Computed values

* shorted capacitor of wurtzite Al0.67Sc0.33N (0001) on Pt(111) and under Al(111), 8 cation planes thick, ordered alloy with zigzag chains of the rarer cation, fcc Pt and fcc Al strained to fit the film, abrupt single-domain model, polarized away from the top interface: r2SCAN+rVV10 (remark: the same calculation in HSE06 missed its lab check; an electrode reconstructed) electron barrier (interface that the polarization points away from) 1.07 eV, electron barrier (interface that the polarization points toward) 2.26 eV, hole barrier (interface that the polarization points away from) 2.39 eV, hole barrier (interface that the polarization points toward) 1.20 eV
* shorted FeCAP made of (111)-oriented Pca21 Hf0.5Zr0.5O2 and Ru(0001) electrodes, 6 cation planes thick, ordered alloy, hcp Ru strained to fit the film, abrupt single-domain model, polarization counted from cubic fluorite, with La in place of all the outermost cations and 1/2 O removed for each outermost cation at its top interface, polarized away from the top interface: PBEsol with a finer k-mesh on r2SCAN+rVV10 geometries (remark: the same calculation in HSE06 missed its lab check) electron barrier (interface that the polarization points away from) 2.18 eV, electron barrier (interface that the polarization points toward) 1.69 eV, hole barrier (interface that the polarization points away from) 1.81 eV, hole barrier (interface that the polarization points toward) 2.30 eV
* a shorted capacitor of tetragonal (P4mm) PbTiO3 (001) between Pt(001) electrodes, 25 cation planes thick, ending in PbO, fcc Pt strained to fit the film, abrupt single-domain model: HSE06 band edges on the r2SCAN+rVV10 line-up (remark: this method missed its lab check) electron barrier (interface that the polarization points away from) 1.73 eV, electron barrier (interface that the polarization points toward) 1.38 eV, hole barrier (interface that the polarization points away from) 1.21 eV, hole barrier (interface that the polarization points toward) 1.55 eV
* shorted FeCAP made of (001)-oriented Pca21 ZrO2 and Pd(111) electrodes, film: 8 cation layers, single domain, electrodes: FCC Pd strained to film, interfaces: abrupt, polarization reference: cubic fluorite: LDA on r2SCAN+rVV10 geometries (remark: the same calculation in HSE06 missed its lab check; the electrode is strained by up to 5.9%) electron barrier (interface that the polarization points away from) 1.97 eV, electron barrier (interface that the polarization points toward) 2.27 eV, hole barrier (interface that the polarization points away from) 1.82 eV, hole barrier (interface that the polarization points toward) 1.52 eV
* shorted FeCAP made of (001)-oriented Pca21 Hf0.5Zr0.5O2 and Mo(110) electrodes, down-polarized monodomain film of 8 cation planes, chemically ordered, abrupt contacts, mismatch taken up by straining the bcc Mo, cubic fluorite as the zero of P, top contact with a complete Al layer replacing the outermost cations and 1/2 O missing per cation replaced: TASK on r2SCAN+rVV10 geometries (remark: the same calculation in HSE06 missed its lab check) electron barrier (interface that the polarization points away from) 3.06 eV, electron barrier (interface that the polarization points toward) 1.79 eV, hole barrier (interface that the polarization points away from) 2.28 eV, hole barrier (interface that the polarization points toward) 3.55 eV
* capacitor at V = 0 (film: wurtzite Al0.67Sc0.33N (0001), both electrodes: TiN (111) with Ti termination), 8 cation planes thick, ordered alloy with zigzag chains of the rarer cation, at -2% biaxial strain, rock-salt TiN strained to fit the film, abrupt single-domain model: r2SCAN+rVV10 (remark: the same calculation in HSE06 missed its lab check; the electrode is strained by up to 7.5%) electron barrier (interface that the polarization points away from) 0.92 eV, electron barrier (interface that the polarization points toward) 2.12 eV, hole barrier (interface that the polarization points away from) 2.74 eV, hole barrier (interface that the polarization points toward) 1.54 eV
* shorted FeCAP made of (001)-oriented Pca21 ZrO2 and Ir(111) electrodes, film: 8 cation layers, single domain, electrodes: FCC Ir strained to film, interfaces: abrupt, polarization reference: cubic fluorite: TASK on r2SCAN+rVV10 geometries (remark: the same calculation in HSE06 missed its lab check; the electrode is strained by up to 6.2%) electron barrier (interface that the polarization points away from) 3.02 eV, electron barrier (interface that the polarization points toward) 2.72 eV, hole barrier (interface that the polarization points away from) 2.11 eV, hole barrier (interface that the polarization points toward) 2.41 eV
* short-circuited SrMoO3/BaTiO3/SrMoO3 (001) capacitor with a tetragonal P4mm film and SrO-terminated electrodes, single-domain TiO2-terminated slab, 17 cation layers thick, cubic perovskite SrMoO3 constrained to the slab's in-plane lattice, abrupt contacts: LDA on r2SCAN+rVV10 geometries (remark: the same calculation in HSE06 missed its lab check; carriers spilled into the film in r2SCAN+rVV10, so barriers and fields reflect a pinned band edge, not the interface) electron barrier (interface that the polarization points away from) 0.09 eV, electron barrier (interface that the polarization points toward) -0.31 eV, hole barrier (interface that the polarization points away from) 1.67 eV, hole barrier (interface that the polarization points toward) 2.07 eV
* short-circuited Mo(110)/wurtzite Al0.67Sc0.33N(0001)/Mo(110) capacitor, 8 cation planes thick, ordered alloy with zigzag chains of the rarer cation, bcc Mo strained to fit the film, abrupt single-domain model, with 2/3 N added for each outermost cation at its top interface, polarized toward the top interface: r2SCAN+rVV10 (remark: the same calculation in HSE06 missed its lab check) electron barrier (interface that the polarization points away from) 1.07 eV, electron barrier (interface that the polarization points toward) 1.64 eV, hole barrier (interface that the polarization points away from) 2.29 eV, hole barrier (interface that the polarization points toward) 1.72 eV
* metal-ferroelectric-metal stack of (001)-oriented Pca2_1 ZrO2 and Si-terminated NiSi2(001) at zero bias, ferroelectric: 8 cation layers, single domain, electrodes: fluorite-type NiSi2 strained to the ferroelectric, interfaces: abrupt, polarization reference: cubic fluorite: RPBE on r2SCAN+rVV10 geometries (remark: the same calculation in HSE06 missed its lab check; the electrode is strained by up to 5.8%; an electrode reconstructed) electron barrier (interface that the polarization points away from) 1.04 eV, electron barrier (interface that the polarization points toward) 0.95 eV, hole barrier (interface that the polarization points away from) 2.87 eV, hole barrier (interface that the polarization points toward) 2.96 eV
* t-PbTiO3(001) (space group P4mm) between Ir-terminated IrAl(001) electrodes in short circuit, t_FE = 17 cation layers, TiO2-terminated, IrAl (CsCl type) strained to the FE lattice, sharp interfaces, single domain: PBEsol on r2SCAN+rVV10 geometries (remark: the same calculation in HSE06 missed its lab check; the electrode is strained by up to 8.3%; carriers spilled into the film in r2SCAN+rVV10, so barriers and fields reflect a pinned band edge, not the interface) electron barrier (interface that the polarization points away from) 0.53 eV, electron barrier (interface that the polarization points toward) -0.26 eV, hole barrier (interface that the polarization points away from) 1.13 eV, hole barrier (interface that the polarization points toward) 1.92 eV
* t-KNbO3(001) (space group P4mm) between Ir-terminated IrAl(001) electrodes in short circuit, t_FE = 17 cation layers, NbO2-terminated, IrAl (CsCl type) strained to the FE lattice, sharp interfaces, single domain: PBEsol on r2SCAN+rVV10 geometries (remark: the same calculation in HSE06 missed its lab check; the electrode is strained by up to 6.1%; sensitive to the k-mesh; carriers spilled into the film in r2SCAN+rVV10, so barriers and fields reflect a pinned band edge, not the interface) electron barrier (interface that the polarization points away from) 0.06 eV, electron barrier (interface that the polarization points toward) -0.55 eV, hole barrier (interface that the polarization points away from) 1.49 eV, hole barrier (interface that the polarization points toward) 2.09 eV